[r2SCAN] Ca5Si2O8(CO3) (P2_1/c): non-SOC r2SCAN band gap = 5.33 eV
[r2SCAN+U] MnInF5 (C2/c): Θ_CW = -16 K